Calculated properties

compound & symmetry & case & theory & remark & result \\
\hline
tetragonal Nb$_{2}$Rh$_{3}$Zn (1 1 0) & P4/mmm & 4.1 Å thin film & HISS & doubtful & density of states within about 0.2 eV of the Fermi level 0.423 states/eV per atom \\
beta-zirconium monosilicide (1 0 0) & - & 9.3 Å thin film & PBEsol & - & density of states within about 0.2 eV of the Fermi level 0.736 states/eV per atom \\
orthorhombic TiVO$_{4}$ (1 0 0) & Pmma & 3.8 Å thin film & PBEsol & - & density of states within about 0.2 eV of the Fermi level 0.252 states/eV per atom; spin polarisation near the Fermi level 58.25 % \\
orthorhombic Mg$_{3}$PdAu (0 1 0) & Cmcm & 7.9 Å thin film & HSE06 & doubtful & density of states within about 0.2 eV of the Fermi level 0.310 states/eV per atom \\